The etch reaction ZrF4(s) + 2 NH3(g) → ZrF4(NH3)2(g) of bulk crystalline ZrF4 [C2/c] was studied in RPBE//r2SCAN+rVV10 (remark: only r2SCAN+rVV10 has a lab check's verdict), where its overall ΔE per removed atom equals -0.77 eV.
Within ωB97M-V//r2SCAN+rVV10, the reaction Zr* + 4 F* + Hacac(g) → Zr vacancy + ZrF3(acac)(g) + HF(g) at a top Zr atom (originally bonded to already come out onto the surface, 6.4 Å from its site, and has 6 F) on fluorinated monoclinic ZrO2(-111), with 18.0 F per nm² (in a rebuilt form of the surface, 1.33 nm² cell) (remark: r2SCAN+rVV10 missed its lab check on which materials etch; the surface has many rebuilt forms, and lower ones may exist; the surface is metastable, as it has a lower form) is found to have an overall ΔE per removed atom of 2.23 eV.